Computed values

Task: estimate the GGA-PBE result for IrLiB in Fddd.
Answer: D_calc 9.35 g cm⁻³, energy relative to competing phases -143 meV/atom, energy of cohesion 5.58 eV/atom and density of states at the Fermi energy 0.10 per eV per atom

Task: estimate the GGA-PBE result for double perovskite Ba2MnWO6 in Fm-3m.
Answer: D_calc 7.19 g cm⁻³, energy relative to competing phases 13 meV/atom and energy of cohesion 5.93 eV/atom

Q: What does r²SCAN give for TlBiHf2O6 in R3?
A: The D_calc is 9.92 g cm⁻³, the energy relative to competing phases is 62 meV/atom and the energy of cohesion is 6.05 eV/atom.

Q: What does r²SCAN give for calcium-ferrite-type Cr2NaO4?
A: The D_calc is 4.67 g cm⁻³, the energy relative to competing phases is 1 meV/atom, the energy of cohesion is 5.06 eV/atom and the density of states at the Fermi energy is 0.25 per eV per atom.

Task: estimate the r²SCAN result for Mg2HfTiO6 in R3.
Answer: D_calc 5.71 g cm⁻³, energy relative to competing phases 35 meV/atom and energy of cohesion 6.48 eV/atom

Q: What does r2SCAN+U give for AgCrO3 in C2/c?
A: The D_calc is 5.14 g cm⁻³ and the energy relative to competing phases is 103 meV/atom.

Task: estimate the GGA-PBE result for Mn3Rb2Se4 in Ibam.
Answer: D_calc 4.36 g cm⁻³, energy relative to competing phases -98 meV/atom and energy of cohesion 3.47 eV/atom

Task: estimate the r²SCAN result for CdPbF6 in R-3.
Answer: D_calc 5.76 g cm⁻³, energy relative to competing phases -21 meV/atom and energy of cohesion 3.39 eV/atom

Q: What does r²SCAN give for CuZn2GaS4 in I-4?
A: The D_calc is 4.27 g cm⁻³, the energy relative to competing phases is 5 meV/atom and the energy of cohesion is 3.53 eV/atom.

Task: estimate the r²SCAN result for NaCl-type YC.
Answer: D_calc 5.09 g cm⁻³, energy relative to competing phases 379 meV/atom, energy of cohesion 5.95 eV/atom and density of states at the Fermi energy 0.79 per eV per atom

Task: estimate the DFT-LDA result for AlTi3 in Fm-3m.
Answer: D_calc 4.53 g cm⁻³ and density of states at the Fermi energy 1.46 per eV per atom
Experimentally, AlTi3 (P63/mmc) has a density of 4.2 g/cm³.

Task: estimate the GGA-PBE result for Hf2AlGe2 in P4/mbm.
Answer: D_calc 9.67 g cm⁻³, energy relative to competing phases 163 meV/atom, energy of cohesion 5.13 eV/atom and density of states at the Fermi energy 0.51 per eV per atom

Task: estimate the r²SCAN result for Be3Os in Pmmn.
Answer: D_calc 9.72 g cm⁻³, energy of cohesion 5.21 eV/atom and density of states at the Fermi energy 0.042 per eV per atom

Task: estimate the r²SCAN result for Fe3GeN4 in Pmn2_1.
Answer: D_calc 5.46 g cm⁻³ and energy of cohesion 4.74 eV/atom

Task: estimate the r2SCAN+rVV10 result for VCaP2Se6 in R3.
Answer: D_calc 4.23 g cm⁻³, energy relative to competing phases 39 meV/atom and energy of cohesion 3.84 eV/atom

Task: estimate the r²SCAN result for Zr2Ag in I4/mmm.
Answer: D_calc 7.55 g cm⁻³, energy relative to competing phases -16 meV/atom, energy of cohesion 4.85 eV/atom and density of states at the Fermi energy 0.53 per eV per atom

Task: estimate the GGA-PBE result for SnV2C MAX phase.
Answer: D_calc 7.05 g cm⁻³, energy relative to competing phases 21 meV/atom, energy of cohesion 5.80 eV/atom and density of states at the Fermi energy 0.72 per eV per atom

Task: estimate the r²SCAN result for AuCsO in I4/mmm.
Answer: D_calc 7.09 g cm⁻³, energy relative to competing phases -76 meV/atom and energy of cohesion 3.26 eV/atom
Experimentally, AuCsO (tetragonal, KAgO type, I-4) has a density of 7.21 g/cm³ (X-ray).

Q: What does r²SCAN give for PdAg2Cl6 in P312?
A: The D_calc is 4.28 g cm⁻³ and the energy of cohesion is 2.55 eV/atom.

Task: estimate the GGA-PBE result for C15 Mg2Nd.
Answer: D_calc 3.92 g cm⁻³, energy relative to competing phases 15 meV/atom and density of states at the Fermi energy 1.07 per eV per atom

Task: estimate the GGA-PBE result for CrRb3O4 in P2_1/m.
Answer: D_calc 3.67 g cm⁻³, energy relative to competing phases -49 meV/atom, energy of cohesion 4.21 eV/atom and density of states at the Fermi energy 1.06 per eV per atom

Task: estimate the r²SCAN result for Be12C3N4 in R3.
Answer: D_calc 2.57 g cm⁻³, energy relative to competing phases 95 meV/atom and energy of cohesion 5.29 eV/atom

Task: estimate the r²SCAN result for FeCaGeO5 in C2/c.
Answer: D_calc 4.44 g cm⁻³, energy relative to competing phases 42 meV/atom and energy of cohesion 5.20 eV/atom

Q: What does GGA-PBE give for Ce2Si3 in Cmcm?
A: The D_calc is 5.70 g cm⁻³, the energy relative to competing phases is -3 meV/atom, the energy of cohesion is 5.15 eV/atom and the density of states at the Fermi energy is 1.65 per eV per atom.